Computed values

Compound  Symmetry  System  Functional  Result
potassium tetrachloridoferrate(III)  No. 14  ferromagnetic (010) sheets with alternating magnetization  PBE0  calculated lowest direct bandgap 4.476 eV; maximum site-projected spin moment 3.911 Bohr magnetons
Al2PAs  P3m1  -4.5% biaxial strain in the (11-20) plane, other dimensions held  PBE+D3  calculated lowest direct bandgap 1.741 eV